{"formula": "Ba3As2S8", "sg": "P-3m1", "xc": "r²SCAN", "remark": "doubtful", "orientationally averaged effective hole mass (harmonic average) [mₑ]": 0.777}
{"formula": "Ga4Cu3PdY2", "sg": "P-4m2", "xc": "HSE06", "ΔHf [eV per atom]": -0.6}
{"formula": "Pb3O4", "sg": "Pbam", "case": "uniaxial [100] strain of +1%, laterally clamped", "xc": "r²SCAN", "calculated smallest direct gap [eV]": 1.885}
{"formula": "BiAu2Ba4P", "sg": "Pmmm", "case": "shear strain of +3.38% between the [001] and [010] directions", "xc": "HSE06", "average nearest-neighbor distance [Å]": 3.424, "shortest Au–neighbor distance in the first coordination shell [Å]": 3.384, "longest Au–neighbour distance in the first coordination sphere [Å]": 4.075}